{"compound": "amorphous Hf–Al–O (29.1 at.% Hf, 5.1 at.% Al and 65.8 at.% O)", "method": "r2SCAN+rVV10", "remark": "a learned potential made the glass", "clamped-ion relative permittivity": 4.17, "static dielectric constant (electronic + ionic)": 18.3}
{"compound": "amorphous Si67La20Al13 oxide", "method": "r2SCAN+rVV10", "remark": "a learned potential made the glass", "clamped-ion relative permittivity": 2.60, "static dielectric constant (electronic + ionic)": 7.67}
{"compound": "amorphous Si–O–N (40.9 at.% Si, 13.6 at.% O and 45.5 at.% N)", "method": "r2SCAN+rVV10", "remark": "a learned potential made the glass", "clamped-ion relative permittivity": 3.71, "static dielectric constant (electronic + ionic)": 7.61}
{"compound": "amorphous Sn–Al–O (24.9 at.% Sn, 10.2 at.% Al and 65 at.% O)", "method": "r2SCAN+rVV10", "remark": "a learned potential made the glass", "clamped-ion relative permittivity": 3.95, "static dielectric constant (electronic + ionic)": 13.9}
{"compound": "amorphous Hf–Si–Zr–O (15.3 at.% Hf, 12 at.% Si, 6 at.% Zr and 66.7 at.% O)", "method": "r2SCAN+rVV10", "remark": "a learned potential made the glass", "clamped-ion relative permittivity": 3.57, "static dielectric constant (electronic + ionic)": 12.8}
{"compound": "amorphous Zr–Si–O (24 at.% Zr, 9.3 at.% Si and 66.7 at.% O)", "method": "r2SCAN+rVV10", "remark": "a learned potential made the glass", "clamped-ion relative permittivity": 3.97, "static dielectric constant (electronic + ionic)": 17.2}
{"compound": "amorphous As28Ge8Se59S5", "method": "r2SCAN+rVV10", "remark": "a learned potential made the glass", "clamped-ion relative permittivity": 7.30, "static dielectric constant (electronic + ionic)": 9.93}
{"compound": "amorphous Si75P11Mg8K6 oxide", "method": "r2SCAN+rVV10", "remark": "a learned potential made the glass", "clamped-ion relative permittivity": 2.18, "static dielectric constant (electronic + ionic)": 4.58}
{"compound": "amorphous Al–La–O (21.6 at.% Al, 18.4 at.% La and 60 at.% O)", "method": "r2SCAN+rVV10", "remark": "a learned potential made the glass", "clamped-ion relative permittivity": 3.49, "static dielectric constant (electronic + ionic)": 16.5}
{"compound": "amorphous B–P–Ca–O (23.1 at.% B, 8.3 at.% P, 6.5 at.% Ca and 62 at.% O)", "method": "r2SCAN+rVV10", "remark": "a learned potential made the glass", "clamped-ion relative permittivity": 2.43, "static dielectric constant (electronic + ionic)": 6.05}
{"compound": "amorphous Si–Al–O (22.1 at.% Si, 13.5 at.% Al and 64.4 at.% O)", "method": "r2SCAN+rVV10", "remark": "a learned potential made the glass", "clamped-ion relative permittivity": 2.23, "static dielectric constant (electronic + ionic)": 4.76}
{"compound": "amorphous Si38Ba35B27 oxide", "method": "r2SCAN+rVV10", "remark": "a learned potential made the glass", "clamped-ion relative permittivity": 2.68, "static dielectric constant (electronic + ionic)": 8.55}
{"compound": "amorphous Si–Y–Al–O (23 at.% Si, 9.6 at.% Y, 2.8 at.% Al and 64.6 at.% O)", "method": "r2SCAN+rVV10", "remark": "a learned potential made the glass", "clamped-ion relative permittivity": 2.67, "static dielectric constant (electronic + ionic)": 7.20}
{"compound": "amorphous Si–Al–Sr–O (25.2 at.% Si, 5.4 at.% Al, 5.4 at.% Sr and 64 at.% O)", "method": "r2SCAN+rVV10", "remark": "a learned potential made the glass", "clamped-ion relative permittivity": 2.35, "static dielectric constant (electronic + ionic)": 5.74}
{"compound": "amorphous AsSeS (atomic ratio As:Se:S = 7:24:69)", "method": "r2SCAN+rVV10", "remark": "a learned potential made the glass", "clamped-ion relative permittivity": 5.16, "static dielectric constant (electronic + ionic)": 5.71}
{"compound": "amorphous Ta70La30 oxide", "method": "r2SCAN+rVV10", "remark": "a learned potential made the glass", "clamped-ion relative permittivity": 4.26, "static dielectric constant (electronic + ionic)": 21.1}